Calculated properties

formula; space group; system; method; remark; result
copper nickel tin antimonide (Cu5NiSn3Sb3); R3; -; DFT-r2SCAN; -; volume 19 Å³ per atom
Ru-Rh compound RuRh; Pmmn; -; DFT-PBEsol; -; "density 12.62 g/cm³; mean distance to the nearest neighbour 2.638 Å; lattice constant a 2.666 Å; lattice constant b 3.769 Å; lattice constant c 5.342 Å; mean distance from the Rh site to its 12 nearest neighbours 2.673 Å"
ordered Sn0.5Si0.5S2; I-4; -; TASK; -; calculated band gap 3.1 eV
Hf-Pd-Al compound HfPd2Al; P4/mmm; -; DFT-HSE06; doubtful: it includes the strain energy of another functional's geometry; energy relative to the Fm-3m structure 102.0 meV/atom
Ca-Ni-In-Zn compound CaNi2InZn2; P-3m1; on the lattice of CaNi2AgZn2; DFT-HSE06; -; density of states within about 0.2 eV of the Fermi level 0.302 states/eV per atom
KGeO6I; P312; -1.2% uniaxial strain along [1-100]; r2SCAN+D3(BJ); -; volume 14 Å³ per atom
ordered Ti1.5Zr1.5Au; R32; -; PET-MAD-S 1.6 (machine-learned potential); -; "elastic constant C44 61.69 GPa; Poisson's ratio (Hill average) 0.299; longitudinal speed of sound in a polycrystal 4.644 km/s; transverse speed of sound in a polycrystal 2.487 km/s; elastic Debye temperature 310.9 K"
RuSn4P4; P1; -; MACE-MPA-0 (machine-learned potential); -; lowest optical phonon at the zone centre (negative if imaginary) 78.40 cm⁻¹
LiZrIrSn; F-43m; -; DFT (LDA); -; formation energy -0.8 eV per atom
indium gallium antimonide (InGa2Sb3); I-4m2; -; PET-MAD-S 1.6+D3(BJ) (machine-learned potential); -; "shear modulus (Hill average) 25.45 GPa; Young's modulus (Hill average) 64.79 GPa; elastic constant C11 86.14 GPa; elastic constant C12 19.51 GPa; elastic constant C13 36.68 GPa; elastic constant C33 70.38 GPa"
Ta2NbAsN2; Amm2; -; DFT-PBEsol; -; elastic Debye temperature 532.9 K
bismuth vanadate; C2/m; -; LDA+U; -; electron effective mass 1.87 electron masses